Simulation summary

the gas-phase dissociative ionization e⁻ + InMeI2 → InI2⁺ + CH3 + 2 e⁻ was studied in B2GP-PLYP-D3(BJ)//ωB97X-D3(BJ) (remark: not checked against measurements), where its thermochemical reaction threshold ΔE(0 K) equals 9.75 eV.

the gas-phase dissociative ionization e⁻ + SiMe2(OMe)2 → SiMe2(OMe)⁺ + OCH3 + 2 e⁻ was studied in CCSD(T)//ωB97X-D3(BJ) (remark: not checked against measurements), where its thermochemical reaction threshold ΔE(0 K) equals 11.27 eV.

Within B2GP-PLYP-D3(BJ)//ωB97X-D3(BJ), the gas-phase dissociative electron attachment e⁻ + NiCl2(cod) → NiCl(cod)⁻ (rearranged) + Cl (cod: 1,5-cyclooctadiene) (remark: not checked against measurements; the double hybrid and the other functionals disagree) is found to have a thermochemical reaction threshold ΔE(0 K) of 0.76 eV.

gas-phase negative ion formation via e⁻ + ScCl<sub>3</sub>(PH<sub>3</sub>) → ScCl<sub>2</sub>(PH<sub>3</sub>) + Cl⁻ was studied in ωB97M-V//ωB97X-D3(BJ) (remark: not checked against measurements; unsure, as CCSD(T) disagrees), where its thermochemical reaction threshold ΔE(0 K) equals 1.56 eV.

the gas-phase dissociative electron attachment e⁻ + Si(nPr)F2 → Si(nPr)F + F⁻ was studied in B2GP-PLYP-D3(BJ)//ωB97X-D3(BJ) (remark: not checked against measurements), where its thermochemical reaction threshold ΔE(0 K) equals 1.86 eV.

the gas-phase dissociative electron attachment e⁻ + Ge(SiMe3)Cl3 → GeCl3 + SiMe3⁻ was studied in ωB97M-V//ωB97X-D3(BJ) (remark: not checked against measurements), where its thermochemical reaction threshold ΔE(0 K) equals 2.53 eV.

Within CCSD(T)//ωB97X-D3(BJ), the gas-phase dissociative ionization e⁻ + HfCpMe → HfCp + CH3⁺ + 2 e⁻ (remark: not checked against measurements; spin-contaminated) is found to have a thermochemical reaction threshold ΔE(0 K) of 12.75 eV.

Within r²SCAN-D4//ωB97X-D3(BJ), dissociative ionization of gas-phase CH<sub>2</sub>I<sub>2</sub> by electron impact to give CHI<sub>2</sub>⁺ + H + 2e⁻ is found to have a thermochemical reaction threshold ΔE(0 K) of 11.66 eV.

the gas-phase ion-pair formation e⁻ + In(allyl) → In⁺ + allyl⁻ + e⁻ was studied in r²SCAN-D4//ωB97X-D3(BJ) (remark: not checked against measurements; a structure keeps a stray imaginary mode), where its thermochemical reaction threshold ΔE(0 K) equals 7.38 eV.

gas-phase OH⁺ formation via e⁻ + MoCl(OH) → MoCl + OH⁺ + 2e⁻ was studied in CCSD(T)//ωB97X-D3(BJ) (remark: not checked against measurements), where its thermochemical reaction threshold ΔE(0 K) equals 17.02 eV.

the gas-phase electron-impact dissociative ionization RhF<sub>6</sub> + e⁻ → F⁺ + RhF<sub>5</sub> + 2e⁻ was studied in PBE0-D3(BJ)//ωB97X-D3(BJ) (remark: not checked against measurements), where its thermochemical reaction threshold ΔE(0 K) equals 19.36 eV.

Within B2GP-PLYP-D3(BJ)//ωB97X-D3(BJ), the process CH<sub>2</sub>ClCH<sub>2</sub>Cl(g) + e⁻ → CH<sub>2</sub>ClCH<sub>2</sub>⁺(g, rearranged) + Cl(g) + 2e⁻ (parent molecule: 1,2-dichloroethane) (remark: this method's mean absolute error is over its lab check's limit) is found to have a thermochemical reaction threshold ΔE(0 K) of 11.08 eV.

dissociative ionization of gas-phase CH<sub>2</sub> by electron impact to give CH⁺ + H + 2e⁻ was studied in ωB97M-V//ωB97X-D3(BJ) (remark: not checked against measurements), where its thermochemical reaction threshold ΔE(0 K) equals 14.96 eV.

Within B2GP-PLYP-D3(BJ)//ωB97X-D3(BJ), the gas-phase EI fragmentation pathway AlCl3(OH2) + e⁻ → [AlCl3]⁺ + H2O + 2e⁻ (remark: not checked against measurements) is found to have a thermochemical reaction threshold ΔE(0 K) of 12.49 eV.

the gas-phase dissociative electron attachment e⁻ + InCl2(StBu) → InCl(StBu)⁻ + Cl was studied in PBE0-D3(BJ)//ωB97X-D3(BJ) (remark: not checked against measurements), where its thermochemical reaction threshold ΔE(0 K) equals 1.02 eV.

the gas-phase dissociative ionization e⁻ + BCl2(OSiMe3) → BCl(OSiMe3)⁺ + Cl + 2 e⁻ was studied in B2GP-PLYP-D3(BJ)//ωB97X-D3(BJ) (remark: not checked against measurements), where its thermochemical reaction threshold ΔE(0 K) equals 10.94 eV.

gas-phase negative ion formation via e⁻ + IrH<sub>2</sub> → IrH + H⁻ was studied in B2GP-PLYP-D3(BJ)//ωB97X-D3(BJ) (remark: not checked against measurements), where its thermochemical reaction threshold ΔE(0 K) equals 2.49 eV.

Within B2GP-PLYP-D3(BJ)//ωB97X-D3(BJ), the gas-phase ion-pair formation e⁻ + ScMe → Sc⁺ + CH3⁻ + e⁻ (remark: not checked against measurements) is found to have a thermochemical reaction threshold ΔE(0 K) of 8.70 eV.

gas-phase negative ion formation via e⁻ + HOCO → CO<sub>2</sub> + H⁻ (parent molecule: hydroxyformyl radical) was studied in ωB97M-V//ωB97X-D3(BJ) (remark: not checked against measurements), where its thermochemical reaction threshold ΔE(0 K) equals -0.80 eV.

gas-phase negative ion formation via e⁻ + PHCl<sub>2</sub> → PCl<sub>2</sub> + H⁻ was studied in r²SCAN-D4//ωB97X-D3(BJ) (remark: not checked against measurements), where its thermochemical reaction threshold ΔE(0 K) equals 2.21 eV.

the gas-phase dissociative electron attachment e⁻ + PbOF2 → PbOF⁻ + F was studied in ωB97M-V//ωB97X-D3(BJ) (remark: not checked against measurements), where its thermochemical reaction threshold ΔE(0 K) equals -0.58 eV.

gas-phase negative ion formation via e⁻ + PO<sub>2</sub>H → P(O)H + O⁻ was studied in PBE0-D3(BJ)//ωB97X-D3(BJ) (remark: not checked against measurements), where its thermochemical reaction threshold ΔE(0 K) equals 4.40 eV.

electron-impact ion-pair formation from gas-phase GeCl<sub>4</sub>(NH<sub>3</sub>) producing GeCl<sub>4</sub>⁻ and NH<sub>3</sub>⁺ was studied in ωB97M-V//ωB97X-D3(BJ) (remark: not checked against measurements), where its thermochemical reaction threshold ΔE(0 K) equals 8.33 eV.

the gas-phase dissociative electron attachment e⁻ + GaCl(NMe2)2 → Ga(NMe2)2⁻ + Cl was studied in PBE0-D3(BJ)//ωB97X-D3(BJ) (remark: not checked against measurements), where its thermochemical reaction threshold ΔE(0 K) equals 2.93 eV.

the gas-phase electron-impact dissociative ionization CF<sub>3</sub>Cl + e⁻ → F⁺ + CF<sub>2</sub>Cl + 2e⁻ was studied in B2GP-PLYP-D3(BJ)//ωB97X-D3(BJ) (remark: this method's mean absolute error is over its lab check's limit), where its thermochemical reaction threshold ΔE(0 K) equals 22.49 eV.

the gas-phase dissociative electron attachment e⁻ + Nb(SH)2 → Nb(SH)⁻ + SH was studied in ωB97M-V//ωB97X-D3(BJ) (remark: not checked against measurements; a ground state's spin is unsure), where its thermochemical reaction threshold ΔE(0 K) equals 2.77 eV.

Within B2GP-PLYP-D3(BJ)//ωB97X-D3(BJ), the gas-phase ion-pair formation e⁻ + SiFClBr → SiFCl⁺ + Br⁻ + e⁻ (remark: not checked against measurements) is found to have a thermochemical reaction threshold ΔE(0 K) of 8.82 eV.

the gas-phase dissociative electron attachment e⁻ + CH2BrI → CH2I⁻ + Br was studied in PBE0-D3(BJ)//ωB97X-D3(BJ) (remark: not checked against measurements), where its thermochemical reaction threshold ΔE(0 K) equals 1.74 eV.

gas-phase negative ion formation via e⁻ + Ge(GeH<sub>3</sub>)Cl<sub>3</sub> → Ge(GeH<sub>3</sub>)Cl<sub>2</sub> + Cl⁻ was studied in B2GP-PLYP-D3(BJ)//ωB97X-D3(BJ) (remark: not checked against measurements), where its thermochemical reaction threshold ΔE(0 K) equals 0.33 eV.

Within PBE0-D3(BJ)//ωB97X-D3(BJ), the gas-phase dissociative electron attachment e⁻ + Cu(CO)2 → Cu(CO)⁻ (as loosely held pieces) + CO (remark: not checked against measurements; a ground state's spin is unsure) is found to have a thermochemical reaction threshold ΔE(0 K) of 0.64 eV.

Within ωB97M-V//ωB97X-D3(BJ), the gas-phase dissociative ionization e⁻ + Si3H8 → Si2H5⁺ + SiH3 + 2 e⁻ (remark: not checked against measurements) is found to have a thermochemical reaction threshold ΔE(0 K) of 10.73 eV.

Within CCSD(T)//ωB97X-D3(BJ), the gas-phase dissociative ionization e⁻ + ZrCpH → ZrCp⁺ + H + 2 e⁻ (remark: not checked against measurements) is found to have a thermochemical reaction threshold ΔE(0 K) of 8.71 eV.